First-principles data

Calculations on the (11$\bar{2}$0) facet of delafossite AgO$_2$Sc [R$\bar{3}$m, rhombohedral] (4.8 Å slab) with DFT-PBEsol yield an E$_{vac}$ − E$_{CBM}$ of 2.46 eV. Calculations on the (11-20) surface of MgCd2Se2Te [P3m1] (6.6 Å film) with HSEsol yield an E$_{vac}$ − E$_{CBM}$ of 3.60 eV. Calculations on the (11-20) surface of CdInAsS [R3m] (6.3 Å film) with HISS yield an E$_{vac}$ − E$_{CBM}$ of 3.85 eV. With hybrid DFT (HSE06), we obtain for the (010) facet of BiCuS$_3$Sr [P2$_1$/m, monoclinic] (7.9 Å slab) an E$_{vac}$ − E$_{CBM}$ of 2.91 eV. Calculations on the (11$\bar{2}$0) facet of AlBaHSn [P3m1, trigonal] (6.9 Å slab) with r²SCAN+rVV10 yield an E$_{vac}$ − E$_{CBM}$ of 3.77 eV. With rVV10, we obtain for a sheet of ScOI [C2/m] (1 layer) an E$_{vac}$ − E$_{CBM}$ of 3.96 eV. With DFT (r2SCAN), we obtain for the (11-20) surface of SrNiTeO6 [P312] (5.0 Å film) an E$_{vac}$ − E$_{CBM}$ of 5.62 eV. With DFT-PBEsol, we obtain for the (11$\bar{2}$0) facet of ordered Cd$_{0.8}$Zn$_{0.2}$Se [R3m, rhombohedral] (8.5 Å slab) an E$_{vac}$ − E$_{CBM}$ of 4.29 eV. Calculations on the (10$\bar{1}$0) facet of Ba$_2$FN [R$\bar{3}$m, rhombohedral] (3.4 Å slab) with HSE03 yield an E$_{vac}$ − E$_{CBM}$ of 1.51 eV. With DFT (r2SCAN), we obtain for the (001) facet of Ag$_2$Ba$_2$S$_2$Se [C2/m, monoclinic] (17.8 Å slab) an E$_{vac}$ − E$_{CBM}$ of 2.98 eV. With DFT (r2SCAN), we obtain for the (100) facet of CuF$_6$NiSr [C2, monoclinic] (8.1 Å slab) an E$_{vac}$ − E$_{CBM}$ of 5.58 eV. Calculations on a (010) film of PbS$_2$ (ca. 10 Å thick) with DFT (LDA) yield an E$_{vac}$ − E$_{CBM}$ of 3.87 eV. Calculations on a (100) film of CaRbSb (approx. thickness 11 Å, Sr instead of the outermost Ca) with HSEsol yield an E$_{vac}$ − E$_{CBM}$ of 1.83 eV. With hybrid DFT (HSE06), we obtain for a (001) film of NaSbS2 (about 11 Å thick) an E$_{vac}$ − E$_{CBM}$ of 4.01 eV. With TASK, we obtain for a (110) film of F$_4$O$_2$Rb$_2$Te (film thickness ca. 10 Å, Miller–Bravais indices {10-10} in the hexagonal parent, Cs substitution at the outermost Rb positions) an E$_{vac}$ − E$_{CBM}$ of 0.98 eV. With hybrid DFT (HSE06), we obtain for the (100) facet of ordered MgSe$_{0.8}$Te$_{0.2}$ [I$\bar{4}$m2, tetragonal] (8.6 Å slab) an E$_{vac}$ − E$_{CBM}$ of 3.14 eV. Calculations on the (110) surface of In2GeTe [I-42d] (6.8 Å film) with DFT (LDA) yield an E$_{vac}$ − E$_{CBM}$ of 4.39 eV. Calculations on the (100) facet of HOSeY [P2$_1$/m, monoclinic] (15.4 Å slab) with DFT-PBEsol yield an E$_{vac}$ − E$_{CBM}$ of 3.11 eV. Calculations on the (10$\bar{1}$0) facet of KN$_3$ [R$\bar{3}$m, rhombohedral] (10.7 Å slab) with hybrid DFT (HSE06) yield an E$_{vac}$ − E$_{CBM}$ of 1.74 eV. With HISS, we obtain for the (11$\bar{2}$0) facet of Cu$_2$Se$_2$Sr [P$\bar{3}$m1, trigonal] (6.2 Å slab) an E$_{vac}$ − E$_{CBM}$ of 2.31 eV. With r²SCAN+rVV10, we obtain for the (100) facet of ordered PbS$_{0.5}$Se$_{0.5}$ [Fmmm, orthorhombic] (10.6 Å slab) an E$_{vac}$ − E$_{CBM}$ of 4.30 eV. With DFT (r2SCAN), we obtain for the (11-20) surface of Al2AsSb [P3m1] (8.3 Å film) an E$_{vac}$ − E$_{CBM}$ of 3.74 eV. Calculations on the (100) facet of ClHK$_2$O [P2$_1$/m, monoclinic] (12.1 Å slab) with r²SCAN+D3(BJ) yield an E$_{vac}$ − E$_{CBM}$ of 0.50 eV. Calculations on the (001) facet of O$_6$Pb$_2$RuSr [P2$_1$/c, monoclinic] (4.1 Å slab) with DFT-PBEsol yield an E$_{vac}$ − E$_{CBM}$ of 4.08 eV. Calculations on the (110) facet of F$_6$PbZr [Cmme, orthorhombic] (6.2 Å slab) with hybrid DFT (HSE06) yield an E$_{vac}$ − E$_{CBM}$ of 2.38 eV. With BLYP, we obtain for the (110) facet of CrO$_4$Y [I4$_1$/amd, tetragonal] (5.0 Å slab) an E$_{vac}$ − E$_{CBM}$ of 4.62 eV. Calculations on the (001) facet of pyrite-type N$_2$Si (6.7 Å slab) with HSEsol yield an E$_{vac}$ − E$_{CBM}$ of 2.07 eV. With hybrid DFT (HSE06), we obtain for the (100) surface of CdVO3 [Pnma] (21.4 Å film) an E$_{vac}$ − E$_{CBM}$ of 2.65 eV. With vdW-DF3-opt1, we obtain for the (11-20) surface of K2CuIrH6 [P-3m1] (11.3 Å film) an E$_{vac}$ − E$_{CBM}$ of 2.16 eV. With hybrid DFT (HSE06), we obtain for the (010) facet of CuSbSe [Pnma, orthorhombic] (6.1 Å slab) an E$_{vac}$ − E$_{CBM}$ of 4.11 eV. Calculations on the (10$\bar{1}$1) facet of Li$_6$O$_6$U [R$\bar{3}$m, rhombohedral] (15.5 Å slab) with hybrid DFT (HSE06) yield an E$_{vac}$ − E$_{CBM}$ of 1.59 eV. Calculations on the (001) facet of YLF (F$_4$LiY) (5.3 Å slab) with HISS yield an E$_{vac}$ − E$_{CBM}$ of 1.30 eV.